Calculated properties

bare Ru(0001), reaction HfCp(NMe2)3 → Hf(C5H5)(NMe2)2* + NMe2* (HfCp(NMe2)3 = (cyclopentadienyl)tris(dimethylamido)hafnium) at a full inhibitor layer of ethanol (bound by EtOH → C2H5O* + ½ H2; 5.7 per nm²), 1.57 nm² cell, gas at 10 Pa by transition-state theory on r²SCAN+rVV10 (remark: not checked against measurements; an unconfirmed saddle; includes a rearrangement of the surface; the inhibitors move aside, over an unknown barrier; with estimated vibrations) -> lg(A/s⁻¹) for the forward reaction of the adsorbed reactant, T = 250 °C 8.4, log10[k(250 °C)/s⁻¹] for the adsorbed precursor state reacting -8.3
amorphous Ta2O5 with 4.7×10¹⁴ OH/cm², reaction HfCp(OMe)3 → HfC8H14O3(H)* (in which the surface's O-H bond parts, with what it took from the surface in brackets; HfCp(OMe)3 = (cyclopentadienyl)trimethoxohafnium), lateral cell area 1.27 nm², under 10 Pa of gas by transition-state theory on r²SCAN+rVV10 (remark: this method missed its lab check on sticking probabilities; from a constrained structure, not a true saddle; includes a rearrangement of the surface; one patch of a glass that a learned potential made; the slab has a lower form; with estimated vibrations) -> lg(A/s⁻¹) for the forward reaction of the adsorbed reactant, T = 250 °C 14.2, log10[k(250 °C)/s⁻¹] for the adsorbed precursor state reacting 12.5
pristine (100) surface of TiN, reaction [C5H4N]* + MoF6 → F* + [C5H4N]MoF5* at a full inhibitor layer of pyridine (bound by pyridine → C5H4N* + ½ H2; 4.5 per nm²), lateral cell area 1.78 nm², under 10 Pa of gas by transition-state theory on r²SCAN+rVV10 (remark: not checked against measurements; each molecule is taken to wait as the bound ion; from a constrained structure, not a true saddle; its electronic state is in doubt; the adsorbed precursor is ionized, so this holds only at about one per cell; the top may be a constrained point on the way into the layer; with estimated vibrations) -> lg(A/s⁻¹) for the forward reaction of the adsorbed reactant, T = 400 °C 11.8, log10[k(400 °C)/s⁻¹] for the adsorbed precursor state reacting -3.3
clean (110) surface of tungsten, reaction [C8H20NSi]* + HfCl4 → Cl* + [C8H20NSi]HfCl3* at a full inhibitor layer of butyl(dimethylamino)dimethylsilane (bound by SiMe2(nBu)(NMe2) → SiC8H20N* + ½ H2; 2.0 per nm²), less one molecule per cell,, lateral cell area 1.48 nm², under 10 Pa of gas by transition-state theory on r²SCAN+rVV10 (remark: not checked against measurements; from a constrained structure, not a true saddle; with estimated vibrations) -> lg(A/s⁻¹) for the forward reaction of the adsorbed reactant, T = 250 °C 11.8, log10[k(250 °C)/s⁻¹] for the adsorbed precursor state reacting 2.6
methylated amorphous SiO2 with 2.8 Si-CH3/nm² and 1.4 OH/nm² (model of SiOCH), reaction O-[C3H9Si]* + Ru(EtCp)(NC4H4) → O-Ru(NC4H4)* + [C3H9Si]EtCp (Ru(EtCp)(NC4H4) = (ethylcyclopentadienyl)(pyrrolyl)ruthenium) at a full inhibitor layer of (dimethylamino)trimethylsilane (bound by SiMe3(NMe2) + H* → SiC3H9* + C2H7N; 0.7 per nm²), lateral cell area 1.45 nm², under 10 Pa of gas by transition-state theory on r²SCAN+rVV10 (remark: not checked against measurements; a higher saddle may lie on the way; from a constrained structure, not a true saddle; one patch of a glass that a learned potential made; the slab may have a lower form; with estimated vibrations) -> lg(A/s⁻¹) for the forward reaction of the adsorbed reactant, T = 250 °C 11.8, log10[k(250 °C)/s⁻¹] for the adsorbed precursor state reacting -31.5
Ru(0001) surface covered by disordered RuO2 with 3.8 OH/nm² (Ru native-oxide model), reaction MoCl5 → MoCl4* + Cl* at a full inhibitor layer of acetic acid (bound by AcOH + OH* → C2H3O2* + H2O; 3.8 per nm²), less one molecule per cell,, lateral cell area 1.57 nm², under 10 Pa of gas by transition-state theory on r²SCAN+rVV10 (remark: not checked against measurements; one patch of a glass that a learned potential made; the reference layer relaxed to a lower form; with estimated vibrations) -> lg(A/s⁻¹) for the forward reaction of the adsorbed reactant, T = 400 °C 13.2, log10[k(400 °C)/s⁻¹] for the adsorbed precursor state reacting 10.7
amorphous Si3N4 with surface densities of 4.3 NH2 and 4.3 NH per nm², reaction Mo(CO)6 → Mo(CO)5* + CO at a full inhibitor layer of pivalic acid (bound by tBuCOOH + NH2* → C5H9O2* + NH3; 3.4 per nm²), lateral cell area 1.16 nm², under 10 Pa of gas by transition-state theory on r²SCAN+rVV10 (remark: not checked against measurements; from a constrained structure, not a true saddle; its edge-sharing tetrahedra may be unusually reactive; one patch of a glass that a learned potential made; the slab has a lower form; with estimated vibrations) -> lg(A/s⁻¹) for the forward reaction of the adsorbed reactant, T = 250 °C 12.2, log10[k(250 °C)/s⁻¹] for the adsorbed precursor state reacting -44.1
amorphous HfO2 with 6.7×10¹⁴ OH/cm², reaction O-[C4H12NSi]* + HfCp(NMe2)3 → O-Hf(C5H5)(NMe2)2* + [C4H12NSi]NMe2 (HfCp(NMe2)3 = (cyclopentadienyl)tris(dimethylamido)hafnium) at a full inhibitor layer of bis(dimethylamino)dimethylsilane (bound by SiMe2(NMe2)2 + H* → SiC4H12N* + C2H7N; 1.7 per nm²), lateral cell area 1.19 nm², under 10 Pa of gas by transition-state theory on r²SCAN+rVV10 (remark: not checked against measurements; a higher saddle may lie on the way; an unconfirmed saddle; one patch of a glass that a learned potential made; other bonds change too; with estimated vibrations) -> lg(A/s⁻¹) for the forward reaction of the adsorbed reactant, T = 250 °C 8.1, log10[k(250 °C)/s⁻¹] for the adsorbed precursor state reacting -11.3
amorphous TiO2 with 4.1×10¹⁴ OH/cm², reaction O-H* + Ti(NMe2)4 → O-Ti(NMe2)3* + HNMe2 (Ti(NMe2)4 = tetrakis(dimethylamido)titanium) at a full inhibitor layer of (dimethylamino)trimethylsilane (bound by SiMe3(NMe2) + H* → SiC3H9* + C2H7N; 3.4 per nm²), less one molecule per cell,, lateral cell area 1.46 nm², under 10 Pa of gas by transition-state theory on r²SCAN+rVV10 (remark: not checked against measurements; one patch of a glass that a learned potential made; with estimated vibrations) -> lg(A/s⁻¹) for the forward reaction of the adsorbed reactant, T = 250 °C 10.5, log10[k(250 °C)/s⁻¹] for the adsorbed precursor state reacting 11.4, lg(k_rev/s⁻¹), T = 250 °C 8.4, log10 of the reaction probability per surface collision at 250 °C -0.3
amorphous Al2O3 with 7.2×10¹⁴ OH/cm², reaction [C11H19O2]* + MoO2Cl2 → Cl* + [C11H19O2]MoO2Cl* at a full inhibitor layer of 2,2,6,6-tetramethyl-3,5-heptanedione (enol) (bound by Hthd + OH* → C11H19O2* + H2O; 1.8 per nm²), less one molecule per cell,, lateral cell area 1.11 nm², under 10 Pa of gas by transition-state theory on r²SCAN+rVV10 (remark: not checked against measurements; one patch of a glass that a learned potential made; the slab has a lower form; with estimated vibrations) -> lg(A/s⁻¹) for the forward reaction of the adsorbed reactant, T = 400 °C 13.2, log10[k(400 °C)/s⁻¹] for the adsorbed precursor state reacting 1.9
bare Cu(111), reaction [C4H9S]* + CoCp2 → C5H5* + [C4H9S]Co(C5H5) (CoCp2 = bis(cyclopentadienyl)cobalt) at a full inhibitor layer of butanethiol (bound by BuSH → C4H9S* + ½ H2; 6.1 per nm²), 1.48 nm² cell, gas at 10 Pa by transition-state theory on r²SCAN+rVV10 (remark: not checked against measurements; an inhibitor lifts off the surface, over an unknown barrier; from a constrained structure, not a true saddle; with estimated vibrations) -> lg(A/s⁻¹) for the forward reaction of the adsorbed reactant, T = 250 °C 11.2, log10[k(250 °C)/s⁻¹] for the adsorbed precursor state reacting -33.8
Si(100)-(2×1):H with one H per dimer atom, reaction Si-H* + TiI4 → Si-TiI3* + HI, lateral cell area 1.18 nm², under 10 Pa of gas by transition-state theory on r²SCAN+rVV10 (remark: this method missed its lab check on sticking probabilities; with estimated vibrations) -> lg(A/s⁻¹) for the forward reaction of the adsorbed reactant, T = 250 °C 12.2, log10[k(250 °C)/s⁻¹] for the adsorbed precursor state reacting -3.8